self-trapped holes (a peroxide at charge +2) in amorphous InGaZnO4 (cooled at 270 K/ps), on atoms within a few Å of an O site at the top of the valence band, originally bonded to Ga at 1.86 Å, Zn at 1.93 Å, In at 2.09 Å / DD-PBE0 (remark: a learned potential made the glass; not checked against measurements, and a related check on crystals missed; one site in one model) / transition level below conduction band (+2/0): 2.26 eV / transition level above valence band (+2/0): 1.35 eV
an interstitial O2 molecule in amorphous In-Ga oxide (In:Ga = 3:1), at a site beside a void where it rests at charge 0 as a triplet O2 molecule, with O bonded to In at 2.64 Å, and O bonded to In at 2.51 Å, In at 2.51 Å / HSE06 (relaxed in HSE06) (remark: a learned potential made the glass; not checked against measurements, and a related check on crystals missed; one site in one model; includes a lasting rearrangement of the glass) / transition level below conduction band (0/-1): 1.28 eV
an O vacancy in amorphous In-Zn oxide (In:Zn = 5:1), 174-atom sample no. 6 / DD-PBE0 (remark: a learned potential made the glass; not checked against measurements) / transition level below conduction band (+2/0, between each charge's most stable site): -0.46 eV
O-site F dopant in amorphous InGaZnO (In/Ga/Zn = 1/3/2), on the oxygen site formerly bound to gallium at 1.84 and 2.01 Å and to zinc at 1.98 and 2.16 Å / DD-PBE0 (remark: a learned potential made the glass; not checked against measurements; one site in one model) / transition level below conduction band (+1/-1): -0.08 eV